Simulation summary

Compound  Symmetry  Case  Functional  Remark  Result
(101) Au1 Ca4 Zn1 surface  P4/mmm, #123  10.5 Å slab  HSE06  -  N(E) within ~0.2 eV of EF 0.792 states/eV per atom
Mg25 Mn2 Se27  I-4m2, #119  intermediate pair  MACE-MPA-0 (machine-learned potential)  -  pairwise interaction energy ΔE_int (positive = repulsive) 0.006 eV
In1 La2 N1 Sr1  P4/mmm, #123  neutral nitrogen vacancy defect (Vac_N), 30-atom simulation cell  HSE06  -  N(E) within ~0.4 eV of EF 0.432 states/eV per atom
Ga2 Mn1 Pd1  P4/mmm, #123  -  PET-OMat-S (machine-learned potential)  -  bulk modulus B 127 GPa
La1 Si1 Zn1  P63/mmc, #194  germanium at the silicon position (Ge_Si), 1-in-12 replacement  r2SCAN  -  unit-cell parameter a 4.218 Å; unit-cell parameter c 17.64 Å; mean distance between the dopant and its 3 nearest neighbours 2.478 Å; change in average atomic volume 0.206 %
Zr3N4  R-3m  (11-20) surface, 6.8 Å film  HSE06  -  E_vac − E_CBM 2.04 eV
(110) Ag1 Ti4 Zn1 surface  P4/mmm, #123  8.3 Å slab  HSE06  doubtful: it includes the strain energy of another functional's geometry  surface energy γ 2.19 J/m2
Mg1 O4 V2  I41/amd, #141  bismuth at the magnesium position (Bi_Mg), 1-in-4 replacement  PBEsol  not the ground state  N(E) within ~0.4 eV of EF 0.572 states/eV per atom; spin polarization P close to the Fermi level 74.42 %; net spin magnetization integrated over the cell 16.61 μB; largest single-site spin moment (m_max) 1.704 μB
Cs2RuCl6  Fm-3m  (110) surface, 10.7 Å film  r2SCAN  -  largest single-site spin moment (m_max) 1.459 μB
Cs2RhF4Cl2  I4/mmm  (100) surface, 13.8 Å film  r2SCAN  -  surface energy γ 0.16 J/m2
(10-10) Ga6 Sc1 Y2 surface  P6/mmm, #191  19.0 Å slab  PBEsol  -  calculated band-gap energy 0.00 eV
Mo8 P5  Pm, #6  neutral molybdenum vacancy defect (Vac_Mo) (site 5 of 8), 26-atom simulation cell  PBEsol  -  N(E) within ~0.4 eV of EF 0.589 states/eV per atom
Cu2 Pt9 Ti1  P4/mmm, #123  neutral platinum vacancy defect (Vac_Pt) (site 4 of 4), 48-atom cell, chemical potentials of the pure elements  MS-B86bl  doubtful: it includes the strain energy of another functional's geometry  defect formation enthalpy ΔHf 2.04 eV
(001) Cu1 Ga5 Pd6 surface  P2/m, #10  6.1 Å slab  PBEsol  -  surface energy γ 1.17 J/m2
ZrTi3Nb3  P21/m  (100) surface, 13.3 Å film  HSE06  -  N(E) within ~0.2 eV of EF 0.753 states/eV per atom
(001) F8 Zn2 Zr1 surface  C2/m, #12  12.8 Å slab  SCAN+rVV10  -  valence band maximum below the vacuum level 8.71 eV
(11-20) ordered Mg0.5Cd0.5Se0.75Te0.25 surface  R3m, #160  4.3 Å slab  MACE-MPA-0+D3(BJ) (machine-learned potential)  -  surface energy γ 0.42 J/m2
Al4P3As  P3m1  -  r2SCAN  -  cell volume per atom 21.1 A^3/atom
W5Cr3N8  P3m1  Ti substituting for Cr (site 1 of 3), 8.33% Ti  HSE06  doubtful: the cell isn't fully relaxed  N(E) within ~0.4 eV of EF 0.253 states/eV per atom; spin polarization P close to the Fermi level 13.74 %; net spin magnetization integrated over the cell 24.12 μB; largest single-site spin moment (m_max) 2.054 μB
YRhAu2  P4/mmm  neutral Au vacancy, 32-atom cell  r2SCAN  -  average outward displacement of the defect's nearest neighbors -0.033 Å; maximum displacement of a host atom from its unrelaxed position 0.103 Å
(010) Au1 Nb1 Pt1 surface  Cmcm, #63  14.9 Å slab  optB88-vdW  -  N(E) within ~0.2 eV of EF 0.695 states/eV per atom
Mn1 Mo6 Te6  C2/m, #12  neutral molybdenum self-interstitial (Mo_i), 26-atom simulation cell  HSE06  not the ground state; doubtful  net spin magnetization integrated over the cell 5.599 μB; largest single-site spin moment (m_max) 4.253 μB
P3 Te4 Y8 Zn1  R-3m, #166  selenium at the phosphorus position (Se_P), 1-in-6 replacement  optB88-vdW  -  N(E) within ~0.4 eV of EF 0.444 states/eV per atom
Al1 Co1 Hf1 Ir1  F-43m, #216  -  HISS  -  magnetic moment per atom 0.25 μB/atom
Ge1 O3 Zn1  Pnma, #62  magnesium at the germanium position (Mg_Ge), 1-in-8 replacement  LDA  doubtful: it includes the strain energy of another functional's geometry  substitution energy E_sub 1.04 eV
ordered Sc2In0.5Al0.5  -  (11-20) thin film, ≈7 Å thick, Al → Ga substitution at the outermost Al sites  r2SCAN  -  N(E) within ~0.2 eV of EF 1.199 states/eV per atom
UV2  Fd-3m  neutral V vacancy, 24-atom cell  r2SCAN  -  average outward displacement of the defect's nearest neighbors -0.620 Å; maximum displacement of a host atom from its unrelaxed position 0.738 Å
Sc4Au3Sn  R-3m  Zn substituting for Sn, 1 in 4  HSE06  -  substitution energy E_sub 0.35 eV
Cu1 Sc1 Se4 Zr1  Imma, #74  hafnium at the scandium position (Hf_Sc), 1-in-4 replacement  OFR2  doubtful: it includes the strain energy of another functional's geometry  substitution energy E_sub 0.79 eV
Mo3 S6 Te2 Zr1  P3m1, #156  neutral molybdenum vacancy defect (Vac_Mo) (site 3 of 3), 36-atom cell, chemical potentials of the pure elements  vdW-DF-cx  doubtful: it includes the strain energy of another functional's geometry  defect formation enthalpy ΔHf 3.98 eV
Ga2 Se5  I4/m, #87  tin at the gallium position (Sn_Ga), 1-in-8 replacement  OFR2  doubtful: the moment doesn't fit the electron count, so bands are partly filled on this k-mesh  net spin magnetization integrated over the cell 0.851 μB; largest single-site spin moment (m_max) 0.141 μB
(100) Au1 Cu5 surface  Cmmm, #65  11.0 Å slab  r2SCAN  -  N(E) within ~0.2 eV of EF 0.290 states/eV per atom